[MS-PBEl] Ti₁₀VSb₅ (C2), Vac_Sb[0] (next to 10 Ti), 32 atoms/cell: density of states within about 0.4 eV of the Fermi level = 0.983 states/eV per atom
[PET-OMat-S (machine-learned potential)] Mg₄GaSn₅ (P4/mmm): elastic constant C44 = 7.82 GPa, Poisson's ratio (Hill average) = 0.394, longitudinal speed of sound in a polycrystal = 3.358 km/s, transverse speed of sound in a polycrystal = 1.404 km/s, elastic Debye temperature = 163.7 K
[mBEEF] Nb₂W₅ (R3̄m), (101̄1) face, d_slab = 7.6 Å (remark: doubtful: it includes the strain energy of another functional's geometry): surface energy = 3.5 J/m2
[HSE06] InSeS (P2₁/c), Cd_In, 1/8 substitution (remark: doubtful: it includes the strain energy of another functional's geometry): substitution energy = 1.4 eV
[PBEsol] TiMo2Si2C5 (P3m1), neutral C vacancy (site 1 of 5), 40-atom cell: density of states within about 0.4 eV of the Fermi level = 0.509 states/eV per atom
[HSE06] SrIr5Zn7 (C2), neutral Ir vacancy (next to 4 Ir and 6 Zn), 26-atom cell, from the pure elements (remark: doubtful: it includes the strain energy of another functional's geometry): formation energy = 1.4 eV
[PBEsol] Ru₂Co₃Ni₂ (R3m), (112̄0) face, d_slab = 6.4 Å: density of states within about 0.2 eV of the Fermi level = 1.448 states/eV per atom, spin polarisation near the Fermi level = -30.67 %, largest spin moment on one atom = 1.779 μB
[r2SCAN] Y₂Cu₂Te (P6̄m2), Mn_Cu (site 2 of 2), 12.5% Mn doping: lattice constant a = 4.127 Å, lattice constant c = 7.944 Å, mean distance from the doped site to its 3 nearest neighbours = 2.407 Å, change in volume per atom = 1.173 %
[r2SCAN] delafossite CuInO₂, As_In, 1/7 substitution: lattice constant a = 3.306 Å, lattice constant c = 17.38 Å, mean distance from the doped site to its 6 nearest neighbours = 2.159 Å, change in volume per atom = -0.323 %
[EAM (force field)] Pd3Ag8 (C2/m) (remark: without LO-TO splitting): highest zone-center phonon = 182 cm-1
[LDA] Ti₅In₂Sn (I4/mmm), (100) face, d_slab = 8.3 Å (remark: doubtful: it includes the strain energy of another functional's geometry): surface energy = 1.7 J/m2
[BLYP] NaSr3TaO6 (R-3c), neutral Sr vacancy, 44-atom cell, from the pure elements (remark: doubtful: it includes the strain energy of another functional's geometry): formation energy = 8.3 eV
[r2SCAN] InGa3P2As2 (P3m1), neutral Ga vacancy (next to 3 As and 1 P), 32-atom cell: mean outward shift of the defect site's first shell of neighbours = -0.070 Å, largest shift of a host atom = 0.099 Å
[HSE06] galena (PbS), Sn_S, 1/16 substitution: calculated gap between filled and empty levels = 0.000 eV
[HSE06] Nb₄GeSe₈ (F4̄3m), (001) face, d_slab = 10.4 Å: electron affinity = 4.4 eV
[HSE06] La₂ZnO₂ (I4/mmm): density of states within about 0.4 eV of the Fermi level = 0.397 states/eV per atom
[r2SCAN0] MgSiO₃ post-perovskite (Cmcm), Ir_Mg, 1/6 substitution: calculated widest gap near the Fermi level = 4.468 eV, calculated gap between filled and empty levels = 4.468 eV, net spin moment of the cell = 1 μB, largest spin moment on one atom = 0.776 μB [measured: undoped MgSiO3 (enstatite, Pbca): band gap 8.8 eV (300 K, normal-incidence specular reflectance)]
[HSE06] TaMo₂C (P6₃/mmc), (112̄0) face, d_slab = 4.5 Å: work function = 3.9 eV
[r2SCAN+D3(BJ)] ordered W₀.₂₅Mo₀.₇₅Se₁.₅Te₀.₅ (Cm), Br_Se (site 6 of 6), 1/12 substitution: calculated widest gap near the Fermi level = 0.576 eV, calculated gap between filled and empty levels = 0.000 eV
[r2SCAN] Sc5Ru4In (P4/mmm), (110) surface, 6.8 Å film: density of states within about 0.2 eV of the Fermi level = 0.923 states/eV per atom
[HSE06] CsAlTe₂ (C2/c), (100) face, d_slab = 11.1 Å: mean distance to the nearest neighbour = 2.901 Å, distance between the film's outermost nuclei = 10.40 Å, shortest distance between two atoms = 2.598 Å
[PBEsol] Nb₅Ir₄Zn (P4/mmm), Sc_Nb (site 2 of 3), 1/20 substitution: substitution energy = 0.0 eV
[r2SCAN] Sc2Zn (Pnma): lattice constant a = 6.228 Å, lattice constant b = 4.704 Å, lattice constant c = 8.397 Å, density = 4.193 g/cm³, mean distance to the nearest neighbour = 2.786 Å, shortest distance between two atoms = 2.760 Å
[r2SCAN+rVV10] SrMgLaIn (F-43m), (110) surface, 8.4 Å film: density of states within about 0.2 eV of the Fermi level = 0.775 states/eV per atom